[r²SCAN] tetragonal BaHf2As2 in I4/mmm: resistivity from phonons at 300 K (in the basal plane) = 35.15 μΩ cm, resistivity from phonons at 300 K (along c) = 62.47 μΩ cm, electron-phonon coupling constant λ = 0.585, electrons' mean free path at 300 K = 4.135 nm
[r²SCAN] tetragonal Mg2ScZrAu2Cu2 in P-4m2: resistivity from phonons at 300 K (in the basal plane) = 31.94 μΩ cm, resistivity from phonons at 300 K (along c) = 27.68 μΩ cm, electron-phonon coupling constant λ = 0.595, electrons' mean free path at 300 K = 4.261 nm
[r²SCAN] hexagonal La2AuZnSi2 in P-6m2: resistivity from phonons at 300 K (in the basal plane) = 78.50 μΩ cm, resistivity from phonons at 300 K (along c) = 662.7 μΩ cm, electron-phonon coupling constant λ = 0.790, electrons' mean free path at 300 K = 1.965 nm
[r²SCAN] D019 WIr3: resistivity from phonons at 300 K (in the basal plane) = 19.74 μΩ cm, resistivity from phonons at 300 K (along c) = 15.67 μΩ cm, electron-phonon coupling constant λ = 0.404, electrons' mean free path at 300 K = 6.668 nm
[r²SCAN] tetragonal CaMg2Pt2 in I4/mmm: resistivity from phonons at 300 K (in the basal plane) = 13.65 μΩ cm, resistivity from phonons at 300 K (along c) = 4.484 μΩ cm, electron-phonon coupling constant λ = 0.229, electrons' mean free path at 300 K = 18.13 nm
[PBEsol] RhIr2 in I4/mmm, on the lattice of RhCu2: resistivity from phonons at 300 K (in the basal plane) = 2.734 μΩ cm, resistivity from phonons at 300 K (along c) = 3.430 μΩ cm, electron-phonon coupling constant λ = 0.298, electrons' mean free path at 300 K = 13.67 nm
[r²SCAN] tetragonal Cd2PtAg in P4/mmm: resistivity from phonons at 300 K (in the basal plane) = 6.773 μΩ cm, resistivity from phonons at 300 K (along c) = 4.740 μΩ cm, electron-phonon coupling constant λ = 0.240, electrons' mean free path at 300 K = 22.21 nm
[r²SCAN] BaPt5 in P6/mmm: resistivity from phonons at 300 K (in the basal plane) = 22.13 μΩ cm, resistivity from phonons at 300 K (along c) = 15.24 μΩ cm, electron-phonon coupling constant λ = 0.295, electrons' mean free path at 300 K = 8.060 nm